Relaxed structures from a DFT study of interstitial H in amorphous In-Ge oxide (In:Ge = 5:1)

They can include metastable forms and reference structures, such as a clean host or a free molecule. Learned potentials proposed many of the starting structures, and made any amorphous part.

A periodic cell (Ge10HIn50O95, charge +1), relaxed in r2SCAN:
156
Lattice="12.6994 0 0 0 12.6994 0 0 0 12.6994" pbc="T T T"
In 6.175 3.442 0.134
O 5.112 10.931 0.159
In 9.389 3.027 0.294
In 8.866 9.206 0.447
O 4.156 4.057 0.479
O 0.454 8.397 0.536
In 12.691 10.462 0.502
O 12.445 12.64 0.696
O 12.33 5.862 0.781
O 9.483 7.109 0.834
O 7.212 0.013 0.889
O 6.827 5.574 0.924
In 3.441 1.837 1.018
In 3.232 11.132 1.212
O 1.676 3.223 1.296
O 3.359 9.094 1.274
In 12.342 3.898 1.423
Ge 6.331 11.294 1.354
O 7.68 2.743 1.606
In 11.429 7.558 1.601
O 10.692 9.613 1.731
O 10.134 4.343 1.823
O 7.402 9.946 1.782
Ge 11.409 0.428 2.003
O 11.206 2.134 2.04
O 9.907 12.225 1.972
In 8.554 5.637 2.132
In 5.231 6.728 2.075
In 2.998 4.628 2.165
O 2.868 0.166 2.264
O 1.267 10.445 2.272
O 3.032 6.661 2.433
In 8.265 0.712 2.55
In 1.828 8.37 2.559
O 4.683 2.272 2.665
O 5.41 11.471 2.846
O 4.963 4.923 3.255
O 7.504 6.952 3.318
O 12.676 7.588 3.289
O 5.251 8.374 3.329
In 6.438 3.309 3.387
O 12.098 12.342 3.429
In 10.175 10.778 3.589
O 12.243 4.063 3.727
In 1.507 11.944 3.661
In 10.187 3.288 3.756
In 6.686 9.846 3.844
In 4.778 0.625 3.918
O 8.272 4.243 3.928
O 10.108 7.054 3.94
O 8.152 11.445 3.898
O 6.902 1.271 4.015
O 2.304 4.207 4.169
O 9.779 1.28 4.257
Ge 8.464 7.249 4.73
Ge 11.612 7.722 4.664
O 2.26 8.979 4.718
Ge 0.828 3.505 4.793
O 3.414 11.992 4.824
O 0.774 1.728 4.86
O 11.158 9.394 4.927
In 4.127 8.16 5.029
In 4.088 4.463 5.226
O 8.018 8.866 5.252
In 11.667 0.579 5.378
In 8.182 0.169 5.524
O 3.718 2.014 5.546
O 6.07 3.623 5.552
O 5.309 9.884 5.606
O 10.284 11.759 5.657
O 0.748 11.855 5.671
O 10.185 3.624 5.868
O 5.61 0.086 6.027
O 4.388 6.416 5.996
O 12.177 6.858 6.04
O 8.587 6.156 6.08
In 2.225 0.681 6.236
In 8.104 3.984 6.199
Ge 4.59 11.366 6.32
In 1.474 9.917 6.415
O 0.635 4.097 6.458
In 11.407 4.998 6.635
O 8.067 1.847 6.855
In 5.338 2.184 6.887
In 10.616 10.17 6.931
O 7.931 11.448 7.038
O 2.947 11.348 7.15
O 11.62 1.279 7.389
O 4.029 4.109 7.376
O 12.528 9.311 7.438
In 7.128 9.544 7.366
In 5.388 5.9 7.778
O 6.632 7.606 7.834
O 1.655 1.696 7.938
O 7.177 4.796 8.03
O 2.782 8.691 7.997
O 9.331 8.869 7.984
O 5.311 10.915 7.972
In 8.584 6.816 8.131
O 10.634 6.139 8.171
In 9.63 1.668 8.3
In 2.154 3.921 8.266
In 12.248 7.404 8.416
O 1.382 6.212 8.473
In 6.874 12.371 8.632
O 5.698 1.498 8.731
Ge 0.043 1.67 8.766
O 9.589 3.686 8.876
O 11.016 10.969 8.922
In 3.451 10.493 9.037
Ge 2.629 7.302 9.075
O 0.378 3.408 9.33
O 4.063 6.317 9.38
O 7.441 10.231 9.432
O 8.659 0.338 9.534
O 1.344 10.979 9.617
O 11.176 1.765 9.8
Ge 12.419 10.333 9.85
In 7.879 4.194 9.999
In 9.401 10.062 9.959
O 3.422 12.402 9.996
O 12.389 8.614 10.092
O 3.223 3.243 10.157
O 8.22 6.406 10.227
O 0.596 0.681 10.251
In 11.208 3.977 10.29
In 4.551 1.4 10.461
O 4.439 9.39 10.457
O 11.777 6.031 10.554
O 2.171 7.765 10.733
O 6.173 12.385 10.676
Ge 1.938 12.373 10.926
O 6.018 4.79 10.995
In 6.176 10.303 11.063
In 3.908 5.072 11.261
In 9.971 6.637 11.429
O 9.963 8.697 11.401
O 11.84 11.117 11.369
In 7.881 0.55 11.524
O 7.672 2.672 11.489
In 1.49 3.077 11.53
In 11.584 0.691 11.57
O 9.593 4.543 11.59
O 1.875 5.129 11.662
In 6.653 6.703 11.727
In 0.593 6.762 11.787
O 8.791 11.11 11.898
O 2.36 1.165 11.981
O 12.138 2.965 12.089
In 3.565 8.526 12.07
O 7.067 8.672 12.063
O 1.942 11.135 12.214
O 9.751 1.072 12.438
O 5.099 1.681 12.405
H 9.473 11.566 12.42
O 4.666 6.827 12.518

A periodic cell (Ge10HIn50O95, charge +1), relaxed in HSE06:
156
Lattice="12.6994 0 0 0 12.6994 0 0 0 12.6994" pbc="T T T"
In 6.163 3.423 0.132
O 5.122 10.921 0.169
In 9.355 3.025 0.308
In 8.873 9.207 0.431
O 4.17 4.065 0.499
O 0.424 8.397 0.512
In 12.697 10.466 0.507
O 12.417 12.635 0.703
O 12.366 5.855 0.827
O 9.499 7.108 0.835
O 6.838 5.587 0.936
O 7.23 12.695 0.878
In 3.429 1.836 1.026
O 3.315 9.097 1.241
In 3.224 11.123 1.172
O 1.692 3.231 1.323
In 12.349 3.89 1.433
Ge 6.342 11.287 1.351
O 7.652 2.731 1.603
In 11.437 7.569 1.58
O 10.675 9.617 1.723
O 10.113 4.328 1.832
O 7.415 9.946 1.774
Ge 11.413 0.444 2.021
O 11.218 2.144 2.038
O 9.913 12.253 2.002
In 8.562 5.638 2.137
In 5.25 6.702 2.095
O 2.866 0.139 2.227
In 2.997 4.634 2.177
O 1.26 10.433 2.276
O 3.044 6.664 2.433
In 8.251 0.697 2.55
In 1.831 8.366 2.564
O 4.695 2.229 2.669
O 5.452 11.477 2.854
O 4.957 4.901 3.261
O 7.496 6.907 3.334
O 12.651 7.631 3.28
O 5.269 8.366 3.316
In 6.431 3.286 3.398
O 12.121 12.363 3.431
In 10.17 10.78 3.578
In 1.519 11.944 3.638
O 12.246 4.052 3.73
In 10.186 3.294 3.77
In 6.688 9.856 3.839
In 4.793 0.607 3.933
O 8.258 4.212 3.931
O 8.17 11.439 3.908
O 6.924 1.257 4.023
O 10.082 7.041 3.964
O 2.307 4.217 4.19
O 9.815 1.289 4.268
Ge 11.582 7.73 4.65
Ge 8.441 7.236 4.742
O 2.282 8.954 4.719
Ge 0.826 3.518 4.805
O 3.401 11.999 4.811
O 0.762 1.749 4.887
O 11.096 9.386 4.913
In 4.152 8.163 5.013
In 4.092 4.485 5.233
O 7.971 8.846 5.244
In 11.676 0.58 5.384
In 8.223 0.178 5.525
O 3.693 2.011 5.558
O 6.053 3.6 5.561
O 5.294 9.895 5.591
O 0.765 11.859 5.648
O 10.299 11.763 5.668
O 10.172 3.68 5.865
O 5.573 0.097 6.025
O 4.435 6.43 5.988
O 12.167 6.859 6.007
O 8.544 6.155 6.096
In 2.213 0.684 6.225
In 8.088 3.98 6.197
Ge 4.588 11.366 6.322
In 1.496 9.93 6.385
O 0.621 4.115 6.463
In 11.404 5.019 6.642
O 8.118 1.855 6.843
In 5.286 2.188 6.892
In 10.633 10.173 6.925
O 7.887 11.463 7.018
O 2.948 11.342 7.139
O 11.617 1.28 7.401
O 4.005 4.129 7.368
O 12.538 9.312 7.353
In 7.135 9.549 7.366
In 5.397 5.921 7.787
O 1.641 1.692 7.93
O 6.648 7.617 7.856
O 7.163 4.789 8.041
O 2.769 8.697 8.033
O 9.318 8.883 7.955
O 5.299 10.915 7.969
In 8.592 6.821 8.136
O 10.657 6.189 8.162
In 9.636 1.696 8.309
In 2.15 3.901 8.263
In 12.283 7.441 8.35
O 1.378 6.232 8.476
In 6.871 12.373 8.629
O 5.669 1.477 8.713
Ge 0.038 1.671 8.771
O 9.6 3.701 8.908
O 11.017 10.924 8.93
In 3.44 10.502 9.037
Ge 2.625 7.303 9.094
O 0.387 3.399 9.339
O 4.063 6.322 9.38
O 7.444 10.24 9.425
O 8.635 0.383 9.515
O 1.338 10.978 9.631
O 11.181 1.773 9.809
In 9.394 10.015 9.939
Ge 12.418 10.334 9.878
In 7.882 4.198 10.011
O 12.399 8.612 10.041
O 3.41 12.407 10.004
O 0.579 0.664 10.239
O 3.234 3.247 10.152
O 8.226 6.396 10.232
In 11.213 3.964 10.32
In 4.553 1.391 10.454
O 4.42 9.425 10.478
O 11.77 5.999 10.611
O 6.189 12.381 10.677
O 2.174 7.74 10.757
Ge 1.925 12.385 10.924
O 6.029 4.796 11.017
In 6.175 10.303 11.052
In 3.926 5.064 11.268
In 9.968 6.62 11.432
O 9.951 8.674 11.387
O 11.845 11.113 11.384
In 7.904 0.544 11.509
O 7.653 2.666 11.488
In 1.507 3.087 11.519
In 11.603 0.727 11.592
O 9.588 4.527 11.61
O 1.901 5.121 11.672
In 6.669 6.7 11.749
In 0.598 6.731 11.804
O 8.819 11.103 11.86
O 2.333 1.18 11.979
O 7.078 8.675 12.04
O 12.173 2.963 12.093
In 3.586 8.495 12.065
O 1.919 11.165 12.216
H 9.538 11.538 12.337
O 9.757 1.094 12.425
O 5.06 1.69 12.393
O 4.688 6.822 12.523

A periodic cell (Ge10HIn50O95, charge -1), relaxed in r2SCAN:
156
Lattice="12.6994 0 0 0 12.6994 0 0 0 12.6994" pbc="T T T"
In 6.175 3.363 0.118
O 5.151 10.936 0.126
In 9.428 2.99 0.284
In 8.935 9.322 0.28
In 0.056 10.411 0.393
O 4.169 4.063 0.479
O 0.69 8.342 0.513
O 12.383 12.595 0.596
O 12.282 5.887 0.693
O 9.529 7.154 0.764
O 7.152 0.085 0.917
In 3.37 1.82 0.972
O 6.782 5.625 0.978
O 10.907 9.642 1.213
O 1.639 3.202 1.312
O 3.511 9.043 1.315
In 3.325 11.102 1.281
Ge 6.356 11.302 1.336
In 12.312 3.925 1.389
In 11.493 7.642 1.486
O 7.687 2.771 1.596
O 10.121 4.374 1.825
O 7.474 10.001 1.766
Ge 11.348 0.405 1.891
In 5.078 6.755 1.926
O 11.12 2.123 1.992
O 9.84 12.217 2.028
In 8.549 5.71 2.084
O 2.848 0.183 2.245
In 3.012 4.541 2.19
O 1.337 10.438 2.23
O 2.961 6.597 2.365
In 1.842 8.35 2.486
In 8.221 0.756 2.562
O 4.599 2.34 2.636
O 5.32 11.444 2.769
O 12.646 7.586 3.245
O 4.933 4.981 3.265
O 8.022 7.265 3.29
O 12.085 12.413 3.349
In 6.392 3.386 3.357
O 5.377 8.197 3.379
H 9.956 9.121 3.527
In 9.986 10.822 3.631
In 1.443 11.971 3.597
In 10.128 3.31 3.734
O 12.216 4.064 3.722
In 6.737 9.76 3.785
In 4.717 0.656 3.863
O 8.222 4.329 3.887
O 7.969 11.554 3.912
O 6.82 1.363 3.974
O 2.272 4.22 4.184
O 9.711 1.307 4.303
O 2.252 8.912 4.682
O 0.742 1.718 4.826
Ge 0.801 3.485 4.791
O 10.394 6.98 4.788
Ge 11.983 7.793 4.848
O 3.372 11.988 4.764
Ge 8.619 7.337 4.897
In 4.131 8.156 5.026
In 4.059 4.509 5.227
In 11.613 0.558 5.323
O 11.979 9.475 5.279
O 7.995 8.928 5.361
In 7.999 0.239 5.521
O 3.659 2.001 5.513
O 6.029 3.638 5.534
O 5.291 9.893 5.515
O 10.292 11.657 5.598
O 0.708 11.889 5.63
O 10.143 3.758 5.818
O 5.555 0.101 5.944
O 4.381 6.428 6.027
O 0.007 6.867 6.138
In 2.186 0.654 6.204
In 8.062 4.015 6.21
O 8.244 6.188 6.151
Ge 4.533 11.361 6.23
In 1.322 9.886 6.311
O 0.571 4.06 6.448
In 11.418 5.2 6.364
O 8.063 1.894 6.853
In 5.255 2.22 6.872
In 10.711 10.148 6.952
O 7.893 11.527 7.019
O 2.885 11.259 7.069
O 3.983 4.092 7.348
In 7.097 9.574 7.299
O 11.586 1.233 7.36
In 5.441 5.903 7.762
O 12.676 9.368 7.838
O 1.625 1.668 7.903
O 6.607 7.644 7.924
O 9.321 8.933 7.909
O 5.266 10.947 7.871
O 10.622 6.256 7.96
O 2.884 8.6 7.963
O 7.089 4.661 8.06
In 8.59 6.914 8.167
In 9.609 1.633 8.291
In 2.12 3.9 8.257
O 1.48 6.109 8.554
In 12.328 7.25 8.552
In 6.836 12.364 8.632
O 5.682 1.498 8.682
Ge 0.022 1.612 8.744
O 9.582 3.648 8.895
O 11.033 10.988 8.89
In 3.477 10.451 8.975
Ge 2.737 7.251 9.064
O 0.368 3.334 9.349
O 7.352 10.219 9.306
O 4.156 6.258 9.397
O 8.718 0.22 9.518
Ge 12.483 10.165 9.675
O 1.418 10.875 9.66
O 11.16 1.7 9.792
In 9.323 10.251 9.899
O 3.4 12.401 9.923
In 7.859 4.137 10.002
O 3.22 3.208 10.135
O 0.569 0.585 10.196
O 8.204 6.333 10.188
O 12.433 8.489 10.231
In 11.181 3.909 10.306
In 4.565 1.349 10.438
O 11.764 5.973 10.459
O 4.502 9.449 10.452
O 6.151 12.432 10.643
O 2.257 7.719 10.708
Ge 1.94 12.305 10.89
O 6.032 4.728 11.053
O 9.819 8.665 11.146
In 6.309 10.299 11.091
O 11.907 10.992 11.234
In 3.892 5.03 11.258
In 11.463 0.387 11.41
In 9.966 6.637 11.386
O 7.687 2.579 11.481
In 1.429 3.025 11.462
In 7.946 0.418 11.557
O 9.563 4.537 11.603
O 1.852 5.072 11.633
In 0.624 6.745 11.722
In 6.641 6.666 11.715
O 8.428 11.006 11.739
O 2.3 1.133 11.94
In 3.58 8.604 12.042
O 12.105 3.042 12.09
O 7.019 8.589 12.147
O 2.035 11.108 12.233
O 9.796 1.031 12.439
O 5.031 1.659 12.4
O 4.613 6.822 12.447

A periodic cell (Ge10HIn50O95, charge -1), relaxed in HSE06:
156
Lattice="12.6994 0 0 0 12.6994 0 0 0 12.6994" pbc="T T T"
In 6.162 3.324 0.11
O 5.163 10.939 0.131
In 9.402 2.981 0.296
In 8.934 9.314 0.262
In 0.037 10.397 0.383
O 4.187 4.063 0.499
O 0.672 8.326 0.512
O 12.347 12.576 0.594
O 12.309 5.868 0.735
O 9.539 7.132 0.757
O 7.179 0.069 0.909
In 3.354 1.817 0.977
O 6.792 5.655 1.004
O 10.897 9.607 1.159
In 3.303 11.099 1.219
O 1.653 3.202 1.348
O 3.478 9.057 1.276
Ge 6.364 11.303 1.335
In 12.315 3.902 1.393
In 11.493 7.63 1.478
O 7.66 2.764 1.587
O 10.099 4.358 1.84
O 7.479 10.004 1.763
Ge 11.357 0.413 1.906
In 5.094 6.728 1.944
O 11.106 2.124 1.966
In 8.553 5.703 2.094
O 9.855 12.229 2.078
O 2.855 0.151 2.213
In 3.003 4.55 2.196
O 1.325 10.425 2.218
O 2.974 6.602 2.358
In 1.837 8.347 2.464
In 8.216 0.748 2.564
O 4.611 2.296 2.632
O 5.356 11.446 2.778
O 12.638 7.606 3.238
O 4.92 4.958 3.267
O 8.029 7.235 3.304
O 12.14 12.48 3.35
In 6.375 3.366 3.363
O 5.371 8.197 3.366
H 9.997 9.152 3.497
In 1.463 11.95 3.58
In 10.125 3.313 3.747
O 12.219 4.037 3.714
In 9.935 10.837 3.677
In 6.709 9.781 3.776
In 4.72 0.637 3.868
O 8.198 4.297 3.891
O 7.959 11.57 3.93
O 6.829 1.359 3.972
O 2.275 4.227 4.202
O 9.732 1.315 4.313
O 2.256 8.899 4.687
Ge 0.799 3.498 4.802
O 10.384 7.032 4.792
Ge 11.984 7.797 4.841
O 3.363 11.986 4.754
O 0.732 1.741 4.87
Ge 8.614 7.351 4.904
In 4.134 8.164 5.012
In 4.059 4.542 5.232
In 11.623 0.558 5.324
O 7.967 8.935 5.338
O 11.996 9.467 5.294
In 7.978 0.273 5.526
O 3.639 1.978 5.52
O 6.005 3.625 5.539
O 5.273 9.898 5.504
O 10.323 11.648 5.612
O 0.723 11.889 5.611
O 10.127 3.818 5.808
O 5.532 0.103 5.931
O 4.424 6.449 6.02
O 12.694 6.86 6.121
In 2.169 0.655 6.197
In 8.041 4.029 6.197
O 8.259 6.203 6.162
Ge 4.527 11.361 6.227
In 1.321 9.897 6.292
In 11.415 5.215 6.392
O 0.558 4.083 6.45
O 8.099 1.921 6.84
In 5.199 2.233 6.874
In 10.742 10.138 6.956
O 7.859 11.549 6.999
O 2.886 11.247 7.057
O 3.95 4.106 7.33
In 7.11 9.588 7.292
O 11.579 1.235 7.367
In 5.455 5.936 7.77
O 12.697 9.377 7.833
O 1.609 1.666 7.897
O 6.634 7.659 7.922
O 9.317 8.941 7.878
O 5.258 10.948 7.863
O 10.642 6.286 7.98
O 2.895 8.591 8.011
O 7.077 4.667 8.062
In 8.603 6.926 8.174
In 9.613 1.661 8.293
In 2.108 3.893 8.252
O 1.481 6.116 8.569
In 12.349 7.26 8.569
In 6.832 12.369 8.625
O 5.649 1.481 8.656
Ge 0.015 1.613 8.745
O 9.592 3.657 8.927
O 11.023 10.95 8.897
In 3.474 10.455 8.973
Ge 2.741 7.241 9.093
O 0.368 3.329 9.349
O 7.359 10.234 9.294
O 4.162 6.248 9.401
O 8.69 0.27 9.493
Ge 12.492 10.168 9.674
O 1.419 10.883 9.655
O 11.164 1.7 9.797
In 9.32 10.205 9.891
O 3.391 12.402 9.932
In 7.862 4.141 10.006
O 3.226 3.212 10.125
O 0.557 0.577 10.183
O 8.212 6.321 10.191
O 12.449 8.497 10.221
In 11.187 3.9 10.333
In 4.565 1.336 10.424
O 11.772 5.967 10.499
O 4.497 9.48 10.467
O 6.161 12.433 10.636
O 2.268 7.687 10.74
Ge 1.925 12.315 10.883
O 6.048 4.73 11.08
O 9.806 8.635 11.13
In 6.315 10.306 11.08
O 11.918 10.998 11.224
In 3.914 5.012 11.269
In 11.463 0.383 11.413
In 1.442 3.027 11.438
In 9.967 6.617 11.391
In 7.959 0.412 11.534
O 7.674 2.577 11.475
O 9.571 4.519 11.62
O 1.881 5.056 11.65
In 6.664 6.656 11.747
O 8.44 10.998 11.713
In 0.639 6.708 11.755
O 2.275 1.145 11.937
In 3.623 8.566 12.031
O 12.142 3.054 12.089
O 7.028 8.591 12.116
O 1.996 11.134 12.224
O 9.792 1.041 12.415
O 4.991 1.659 12.381
O 4.64 6.807 12.46

A periodic cell (Ge10HIn50O95, charge +1), relaxed in r2SCAN:
156
Lattice="12.6994 0 0 0 12.6994 0 0 0 12.6994" pbc="T T T"
O 5.183 10.871 0.088
In 9.292 3.106 0.195
In 6.109 3.33 0.151
O 4.145 4.089 0.45
In 8.904 9.331 0.437
In 0.288 10.543 0.457
O 0.46 8.453 0.592
O 12.359 12.597 0.58
O 12.342 5.949 0.789
O 9.476 7.116 0.835
O 7.193 0.051 0.875
In 3.304 1.892 0.99
O 6.853 5.545 0.969
O 3.346 9.115 1.212
O 1.664 3.321 1.334
In 3.399 11.159 1.289
Ge 6.365 11.293 1.301
In 12.328 3.971 1.396
O 7.666 2.759 1.586
In 11.417 7.611 1.634
O 10.132 4.308 1.762
O 7.401 9.954 1.788
O 10.566 9.558 1.873
Ge 11.398 0.402 1.961
O 9.887 12.229 1.99
O 11.365 2.116 2.092
In 5.285 6.737 2.062
In 3.028 4.691 2.151
In 8.582 5.654 2.163
O 2.851 0.221 2.26
O 1.371 10.488 2.292
In 8.272 0.749 2.51
In 1.832 8.387 2.514
O 4.694 2.317 2.584
O 3.088 6.715 2.556
O 5.333 11.482 2.734
O 5 4.946 3.252
O 0.002 7.62 3.328
O 5.282 8.399 3.292
In 6.466 3.336 3.381
O 7.542 6.958 3.389
O 12.107 12.31 3.385
In 10.169 10.786 3.608
In 10.202 3.256 3.71
In 1.517 12.004 3.662
In 4.769 0.667 3.841
O 12.235 4.143 3.771
In 6.727 9.813 3.825
O 8.318 4.254 3.918
O 8.123 11.424 3.899
O 6.889 1.276 3.964
O 10.157 7.086 3.982
O 2.349 4.199 4.137
O 9.764 1.263 4.217
Ge 0.867 3.513 4.744
Ge 11.64 7.798 4.693
O 2.244 9.015 4.732
O 0.781 1.74 4.827
Ge 8.52 7.235 4.791
O 3.465 11.992 4.792
In 4.093 8.15 4.941
O 11.224 9.458 5.012
In 4.123 4.491 5.203
In 11.669 0.596 5.34
O 8.069 8.858 5.308
In 8.151 0.138 5.49
O 3.734 1.994 5.514
O 6.122 3.632 5.543
O 5.308 9.888 5.582
O 10.286 11.787 5.654
O 0.78 11.902 5.66
O 10.217 3.547 5.831
O 5.673 0.093 5.994
O 4.375 6.447 5.966
O 8.751 6.119 6.119
O 12.116 6.963 6.139
In 2.223 0.722 6.26
In 8.165 3.935 6.288
Ge 4.588 11.414 6.255
O 0.696 4.121 6.408
In 11.459 4.988 6.435
In 1.535 9.973 6.438
O 8.076 1.758 6.841
In 5.353 2.19 6.845
In 10.555 10.218 6.977
O 8.005 11.351 7.005
O 2.982 11.43 7.155
O 4.035 4.12 7.33
In 6.931 9.546 7.261
O 11.638 1.246 7.39
O 12.616 9.552 7.617
O 6.69 7.576 7.704
In 5.36 5.934 7.755
O 5.33 10.97 7.92
O 1.653 1.735 7.958
O 7.123 4.825 8.017
O 2.802 8.764 8.016
In 8.613 6.793 8.149
O 9.91 8.536 8.125
O 10.74 5.733 8.228
In 9.648 1.558 8.279
In 2.161 4.026 8.251
In 12.019 7.372 8.394
O 1.365 6.248 8.486
In 6.935 12.364 8.572
O 5.799 1.545 8.685
O 9.359 3.566 8.729
Ge 0.038 1.708 8.763
O 11.029 11 8.967
Ge 2.588 7.366 9.084
In 3.518 10.572 9.067
O 0.397 3.46 9.332
O 4.047 6.368 9.348
O 7.506 10.025 9.26
O 8.771 0.164 9.508
Ge 12.56 10.187 9.521
O 1.426 10.978 9.651
O 11.158 1.946 9.77
In 11.091 4.18 9.941
In 7.784 4.122 9.968
O 12.576 8.498 9.99
In 9.402 10.154 9.993
O 3.387 12.539 9.952
O 3.242 3.341 10.129
O 0.429 0.556 10.19
O 8.244 6.423 10.204
In 4.68 1.399 10.413
O 4.609 9.458 10.394
O 11.732 6.103 10.606
O 6.223 12.391 10.582
O 2.279 7.841 10.775
Ge 1.92 12.481 10.907
O 6.028 4.762 11.026
In 6.417 10.283 11.038
In 3.923 5.143 11.244
O 11.927 10.604 11.337
In 1.47 3.259 11.436
O 9.547 4.528 11.431
O 10.131 8.777 11.447
In 8.022 0.395 11.533
O 7.593 2.561 11.46
In 9.938 6.668 11.485
H 11.321 9.796 11.471
In 11.649 1.087 11.647
O 1.897 5.263 11.689
In 6.712 6.637 11.775
In 0.597 6.889 11.753
O 8.464 10.975 11.761
O 2.126 1.293 11.956
In 3.768 8.61 12.024
O 12.157 3.112 12.085
O 7.142 8.574 12.097
O 2.084 11.281 12.229
O 4.952 1.624 12.405
O 9.786 1.154 12.489
O 4.713 6.839 12.542

A periodic cell (Ge10HIn50O95, charge +1), relaxed in HSE06:
156
Lattice="12.6994 0 0 0 12.6994 0 0 0 12.6994" pbc="T T T"
In 6.088 3.305 0.127
O 5.212 10.879 0.072
In 9.255 3.089 0.208
In 8.905 9.312 0.435
In 0.356 10.555 0.435
O 4.148 4.075 0.46
O 0.435 8.46 0.601
O 12.343 12.583 0.568
O 7.255 0.026 0.846
O 12.312 5.953 0.833
O 9.474 7.092 0.848
In 3.271 1.904 1.002
O 6.847 5.568 0.982
O 3.301 9.139 1.163
In 3.436 11.166 1.269
Ge 6.389 11.298 1.282
O 1.662 3.311 1.423
In 12.331 3.97 1.405
O 7.625 2.751 1.565
In 11.402 7.626 1.647
O 10.101 4.283 1.773
O 7.399 9.949 1.773
O 10.489 9.522 1.921
Ge 11.42 0.406 1.964
O 9.91 12.242 2.018
O 11.364 2.117 2.063
In 3.013 4.705 2.149
In 5.29 6.724 2.072
O 2.843 0.201 2.23
In 8.57 5.637 2.168
O 1.37 10.478 2.296
In 8.278 0.737 2.505
O 3.085 6.726 2.525
In 1.825 8.389 2.505
O 4.684 2.279 2.599
O 5.352 11.496 2.702
O 4.986 4.937 3.241
O 12.68 7.656 3.34
O 5.287 8.396 3.28
In 6.44 3.307 3.372
O 7.54 6.92 3.401
O 12.145 12.34 3.383
In 10.154 10.784 3.616
In 10.2 3.262 3.716
In 1.542 11.994 3.651
O 12.239 4.126 3.763
In 6.725 9.821 3.807
In 4.774 0.654 3.862
O 6.904 1.258 3.946
O 8.285 4.214 3.912
O 8.126 11.422 3.9
O 10.142 7.068 4.026
O 9.787 1.274 4.217
O 2.359 4.219 4.163
Ge 0.87 3.527 4.747
Ge 11.618 7.803 4.702
O 2.255 8.999 4.748
Ge 8.499 7.226 4.799
O 3.483 11.951 4.767
O 0.767 1.763 4.861
In 4.112 8.176 4.935
O 11.178 9.449 5.024
In 4.136 4.549 5.197
In 11.675 0.601 5.332
O 8.023 8.842 5.293
In 8.156 0.153 5.479
O 3.699 1.939 5.54
O 6.082 3.593 5.533
O 5.317 9.895 5.575
O 0.8 11.903 5.643
O 10.305 11.79 5.653
O 10.189 3.611 5.818
O 5.662 0.102 5.981
O 4.436 6.484 5.959
O 8.681 6.12 6.134
O 12.104 6.967 6.14
In 8.123 3.937 6.25
Ge 4.594 11.42 6.244
In 2.191 0.719 6.28
O 0.682 4.152 6.4
In 1.553 9.983 6.431
In 11.454 4.992 6.462
O 8.117 1.777 6.814
In 5.274 2.208 6.87
In 10.585 10.237 6.986
O 7.987 11.349 6.964
O 2.992 11.436 7.143
In 6.931 9.54 7.246
O 4.01 4.147 7.297
O 11.626 1.264 7.388
O 12.63 9.584 7.599
In 5.367 5.952 7.769
O 6.708 7.584 7.75
O 5.33 10.968 7.908
O 1.626 1.748 7.96
O 7.094 4.794 8.019
O 2.789 8.782 8.04
O 9.894 8.553 8.123
In 2.132 4.067 8.229
O 10.747 5.772 8.236
In 8.622 6.784 8.161
In 9.652 1.609 8.267
In 12.039 7.387 8.362
O 1.376 6.268 8.478
In 6.971 12.339 8.541
O 5.778 1.488 8.665
Ge 0.02 1.727 8.761
O 9.371 3.597 8.765
O 11.021 10.957 8.995
Ge 2.589 7.38 9.095
In 3.515 10.584 9.06
O 7.524 10.04 9.236
O 0.351 3.483 9.296
O 4.06 6.41 9.351
O 8.754 0.231 9.469
Ge 12.573 10.186 9.525
O 1.427 10.993 9.657
O 11.158 1.945 9.78
O 3.39 12.547 9.949
In 7.776 4.117 9.975
In 11.082 4.182 9.962
O 12.587 8.491 9.952
In 9.418 10.012 9.976
O 3.142 3.516 10.08
O 0.429 0.572 10.186
O 8.258 6.399 10.214
O 4.596 9.493 10.409
In 4.839 1.215 10.463
O 6.295 12.34 10.574
O 11.734 6.079 10.654
O 2.267 7.817 10.789
Ge 1.924 12.534 10.903
O 6.025 4.758 11.044
In 6.443 10.241 11.021
In 3.912 5.164 11.26
O 11.968 10.554 11.345
O 7.565 2.529 11.441
In 1.47 3.315 11.387
In 8.11 0.352 11.504
O 9.537 4.501 11.456
In 9.941 6.626 11.519
O 10.148 8.725 11.469
H 11.366 9.761 11.482
In 11.686 1.131 11.665
O 8.501 10.93 11.72
In 6.721 6.617 11.79
In 0.589 6.869 11.799
O 2.116 1.352 11.933
O 1.914 5.284 11.85
In 3.769 8.59 12.007
O 12.197 3.136 12.085
O 7.169 8.551 12.065
O 2.103 11.346 12.226
O 4.918 1.61 12.416
O 9.809 1.171 12.47
O 4.727 6.846 12.538
